| formula | space group | system | method | remark | result |
|---|---|---|---|---|---|
| 2H-AlN | - | Al on the N site, total magnetic moment 2 μB for q = 0 and 1 μB for q = -1 | r²SCAN | such energies were too low in their lab check | vertical emission energy if radiative (electron capture at charge 0) 0.75 eV; vertical photoionization energy (electron release from charge -1) 2.08 eV; vertical emission energy if radiative (hole capture at charge -1) 2.82 eV; vertical photoionization energy (hole release from charge 0) 4.15 eV |
| bixbyite In2O3 | Ia-3 | Zn on In's site next to interstitial H, on the In site with 6 O neighbours at a mean 2.19 Å, net spin 1 μB at charge +1 and 0 μB at charge 0, in a metastable form at charge +1 | DD-r²SCAN | the host also self-traps holes; such values missed their lab check | vertical emission energy if radiative (hole capture at charge 0) 0.11 eV; vertical photoionization energy (hole release from charge +1) 2.23 eV |
| 4H-SiC | - | complex of a vacant C site and a N dopant on a C site, at the h site of C and the k site of C, spin moment 1 μB in charge state +2 and 0 μB in charge state +1 | HSE06 | the pair isn't bound at some charges; such energies were too low in their lab check | vertical emission energy if radiative (electron capture at charge +2) 1.10 eV; vertical photoionization energy (electron release from charge +1) 2.60 eV; vertical emission energy if radiative (hole capture at charge +1) 0.55 eV; vertical photoionization energy (hole release from charge +2) 2.04 eV |
| hexagonal La2O3 | P-3m1 | Ni on La's site, net spin 3 μB at charge 0 and 2 μB at charge -1 | HSE06 | the host also self-traps holes; such energies were too low in their lab check | vertical emission energy if radiative (hole capture at charge -1) 0.36 eV; vertical photoionization energy (hole release from charge 0) 3.01 eV |
| magnesium oxide (MgO) | No. 225 | N dopant on an O site, total magnetic moment 2 μB for q = +1 and 1 μB for q = 0 | HSE06 | such energies were too low in their lab check | vertical emission energy if radiative (electron capture at charge +1) 4.24 eV; vertical photoionization energy (electron release from charge 0) 6.53 eV; vertical photoionization energy (hole release from charge +1) 2.30 eV |
| baddeleyite-type HfO2 | - | complex of a Ta dopant on a Hf site and a Sn dopant on a Hf site, total magnetic moment 1 μB for q = -2 and 2 μB for q = -3 | r²SCAN | the pair isn't bound at some charges; one charge would lose its carrier to a band; the host also self-traps holes; such energies were too low in their lab check | vertical emission energy if radiative (hole capture at charge -3) 4.00 eV |
| rutile (TiO2) | - | Mo dopant on a Ti site, total magnetic moment 0 μB for q = +2 and 1 μB for q = +1 | HSE06 | depends on the cell's size; such energies were too low in their lab check | vertical emission energy if radiative (electron capture at charge +2) 0.10 eV; vertical photoionization energy (electron release from charge +1) 2.27 eV |
| α-quartz SiO2 | - | complex of the H interstitial and a P dopant on a Si site, N↑ − N↓ equivalent to 1 μB at q = -1 and 0 μB at q = -2, higher-lying local minimum at q = -1 | HISS | one charge is never the lowest (negative U); the pair isn't bound at some charges; such values missed their lab check | vertical emission energy if radiative (electron capture at charge -1) 1.37 eV; vertical photoionization energy (electron release from charge -2) 5.06 eV; vertical emission energy if radiative (hole capture at charge -2) 3.92 eV; vertical photoionization energy (hole release from charge -1) 7.60 eV |
| beta-Ga2O3 | No. 12 | complex of a vacant O site and an Al dopant on a Ga site, mean bond lengths 1.91 Å to the 3 Ga neighbours of the O site and 2.00 Å to the 6 O neighbours of the Ga site, net magnetization 1 μB at charge +1 and 0 μB at charge 0, metastable configuration of charge 0 | r²SCAN | one charge is never the lowest (negative U); the pair isn't bound at some charges; the host also self-traps holes; such energies were too low in their lab check | vertical emission energy if radiative (hole capture at charge 0) 0.35 eV |
| β-Si3N4 | No. 176 | complex of a vacant N site and a Hf dopant on a Si site, 3-fold Si-coordinated N site, mean distance 1.74 Å, total magnetic moment 0 μB for q = -1 and 1 μB for q = -2, metastable configuration for q = -1 | DD-r²SCAN | such values missed their lab check | vertical emission energy if radiative (electron capture at charge -1) 1.14 eV; vertical photoionization energy (electron release from charge -2) 2.49 eV; vertical emission energy if radiative (hole capture at charge -2) 4.46 eV; vertical photoionization energy (hole release from charge -1) 5.82 eV |
| indium gallium zinc oxide (InGaZnO4) | No. 10 | complex of the H interstitial and a N dopant on an O site, cation-ordered structure, O site coordinated by 2 Ga + 2 Zn, average distance 2.03 Å, total magnetic moment 1 μB for q = +1 and 0 μB for q = 0, metastable configuration for q = 0 | HSE06 | one charge is never the lowest (negative U); the pair isn't bound at some charges; such energies were too low in their lab check | vertical emission energy if radiative (electron capture at charge +1) 0.30 eV; vertical photoionization energy (electron release from charge 0) 2.69 eV; vertical emission energy if radiative (hole capture at charge 0) 0.33 eV; vertical photoionization energy (hole release from charge +1) 2.72 eV |
| ordered Hf0.5Zr0.5O2 | No. 7 | F dopant on an O site, O site, 1 Hf + 2 Zr neighbours at a mean 2.11 Å, net moment 1 μB at charge 0 and 0 μB at charge -1 | HSE06 | a lower electronic state was found; the host also self-traps holes; such energies were too low in their lab check | vertical emission energy if radiative (hole capture at charge -1) 4.04 eV |